DFT results

With r²SCAN, we obtain for tetragonal Li₃MnNi₄O₈ (#139) a D_calc of 5.40 g/cm^3, a decomposition energy ΔE_d (compound minus competing phases) of 50 meV per atom, an E_coh of 4.70 eV/atom and a DOS at the Fermi level of 0.20 per eV per atom. Calculations on CaBe2N2 (I4/mmm) with r²SCAN yield a D_calc of 3.21 g/cm^3, a decomposition energy ΔE_d (compound minus competing phases) of 28 meV per atom and an E_coh of 5.10 eV/atom. Calculations on hexagonal CoGa₂Hf₆ (#189) with r²SCAN yield a D_calc of 12.28 g/cm^3, a decomposition energy ΔE_d (compound minus competing phases) of 11 meV per atom, an E_coh of 5.79 eV/atom and a DOS at the Fermi level of 1.08 per eV per atom. With r²SCAN, we obtain for trigonal Mo₂O₈RbTi (#164) a D_calc of 3.57 g/cm^3, a decomposition energy ΔE_d (compound minus competing phases) of 49 meV per atom and an E_coh of 5.72 eV/atom. With r²SCAN, we obtain for rhombohedral Ca₂CrO₆Os (#148) a D_calc of 6.22 g/cm^3 and an E_coh of 5.70 eV/atom. With r²SCAN, we obtain for YMnGa (P4/nmm) a D_calc of 5.69 g/cm^3, a decomposition energy ΔE_d (compound minus competing phases) of -7 meV per atom, an E_coh of 3.91 eV/atom and a DOS at the Fermi level of 0.46 per eV per atom. Calculations on cubic CIrV₃ (#221) with r²SCAN yield a D_calc of 9.74 g/cm^3, an E_coh of 6.19 eV/atom and a DOS at the Fermi level of 0.72 per eV per atom. Calculations on orthorhombic B₂BeC₂ (#59) with r2SCAN+rVV10 yield a D_calc of 2.34 g/cm^3, a decomposition energy ΔE_d (compound minus competing phases) of 4 meV per atom and an E_coh of 6.53 eV/atom. Calculations on NiAuGa2 (P-3m1) with r²SCAN yield a D_calc of 10.16 g/cm^3, a decomposition energy ΔE_d (compound minus competing phases) of 62 meV per atom, an E_coh of 3.70 eV/atom and a DOS at the Fermi level of 0.38 per eV per atom. Calculations on tetragonal AlCsTe₂ (#140) with r2SCAN+rVV10 yield a D_calc of 4.72 g/cm^3, a decomposition energy ΔE_d (compound minus competing phases) of 20 meV per atom and an E_coh of 3.36 eV/atom. Calculations on orthorhombic CuF₆RbZn (#74) with r²SCAN yield a D_calc of 4.15 g/cm^3, a decomposition energy ΔE_d (compound minus competing phases) of -19 meV per atom and an E_coh of 3.61 eV/atom. Calculations on LiFeF4 (I41/a) with r2SCAN+U yield a D_calc of 3.76 g/cm^3. With GGA-PBE, we obtain for PrOs4Si2 (Cmmm) a D_calc of 13.82 g/cm^3, a decomposition energy ΔE_d (compound minus competing phases) of 18 meV per atom and a DOS at the Fermi level of 0.55 per eV per atom. With r2SCAN+U+rVV10, we obtain for orthorhombic Cl₅MnRb₂ (#63) a D_calc of 2.94 g/cm^3 and a decomposition energy ΔE_d (compound minus competing phases) of 37 meV per atom. With GGA-PBE, we obtain for orthorhombic Ho₂INdO₄ (#63) a D_calc of 7.35 g/cm^3 and a decomposition energy ΔE_d (compound minus competing phases) of 46 meV per atom. Calculations on orthorhombic BaCINO (#62) with r²SCAN yield a D_calc of 4.27 g/cm^3, a decomposition energy ΔE_d (compound minus competing phases) of 45 meV per atom and an E_coh of 5.25 eV/atom.